First-principles data

Task: estimate the PBEsol ΔSCF on r2SCAN+rVV10 geometries result for a surface N atom (bonded to 2 Si, and to Si of the adsorbate; 0.2 Å below the adsorbate-free surface's top heavy atom) beside reacted SiHMe3 (split into C2H7Si (on N and Si) and CH3 (on Si)) on bare (0001) face of beta-Si₃N₄ (surface concentration Γ = 0.67 nm⁻²) (remark: its lab check passed, but had no case like this; the surface is metastable, as it has a lower form; other products may be lower).
Answer: BE(N 1s) relative to E_vac of the surface prior to adsorption (single-line experimental calibration) 403.55 eV and N 1s binding energy shift relative to the substrate peak 0.74 eV

Task: estimate the PBEsol ΔSCF on r2SCAN+rVV10 geometries result for an N atom (in C8H25N4Sn; bonded to 2 C and Sn; accepting an H bond from O) of reacted Sn(NMe2)4 (turned into C8H25N4Sn (with H from the slab, on Hf and O)) on monoclinic HfO₂(001) hydroxylated to 7.6 bridged OH groups/nm² (surface concentration Γ = 0.95 nm⁻²) (remark: its lab check passed, but had no case like this; other products may be lower).
Answer: BE(N 1s) relative to E_vac of the surface prior to adsorption (single-line experimental calibration) 403.44 eV

Task: estimate the HSE06 ΔSCF on r2SCAN+rVV10 geometries result for an N atom (in C6H18N3O3Zr; bonded to 2 C and Zr; one of 3 alike) of the adsorbed product of the step O-Zr(NMe2)3* + O3 → O-Zr(NMe2)2(NMeCH2-OOOH)* (earlier: Zr(NMe2)4 binds at O-H and loses NMe2 as HNMe2) on (101) surface of α-cristobalite SiO₂ with a single-silanol density of 4.9 nm⁻² (surface concentration Γ = 0.61 nm⁻²) (remark: its lab check passed, but had no case like this; the product may have lower forms).
Answer: BE(N 1s) relative to E_vac of the surface prior to adsorption (single-line experimental calibration) 403.38 eV

Task: estimate the PBEsol ΔSCF on r2SCAN+rVV10 geometries result for an N atom (in C16H41HfN4; bonded to H, 2 C and Hf) of reacted Hf(NEt2)4 (turned into C16H41HfN4 (with H from the slab, on O)) on am-Al₂O₃ with a surface OH concentration of 7.2 per nm² (surface concentration Γ = 0.45 nm⁻²) (remark: its lab check passed, but had no case like this; one small patch, and a learned potential made the glass; the surface is metastable, as it has a lower form; other products may be lower).
Answer: BE(N 1s) relative to E_vac of the surface prior to adsorption (single-line experimental calibration) 404.27 eV

Task: estimate the RPBE ΔSCF on r2SCAN+rVV10 geometries result for an N atom (in C4H12NSi; bonded to 2 C and Si, and to Ti of the surface) of the adsorbed product of the step SiH2(NEt2)2 → SiH2(NEt2)* + NEt2* on clean TiN(100) surface (surface concentration Γ = 0.86 nm⁻²) (remark: its lab check passed, but had no case like this; the program warned about the relaxation's electronic state; the product may have lower forms; the hole is probably overscreened in this small cell).
Answer: N 1s core-level binding energy relative to EF (calibrated against one experimental peak) 399.95 eV and N 1s binding energy shift relative to the substrate peak 2.73 eV

Task: estimate the HSE06 ΔSCF on r2SCAN+rVV10 geometries result for an N atom (bonded to 3 Si of the surface) of reacted NF3 (split into N (on Si) and 3 × F (on Si)) on Si(100)-2×1 surface saturated with H–Si–Si–NH₂ dimers, all oriented the same way within a row (surface concentration Γ = 0.85 nm⁻²) (remark: other products may be lower).
Answer: BE(N 1s) relative to E_vac of the surface prior to adsorption (single-line experimental calibration) 401.37 eV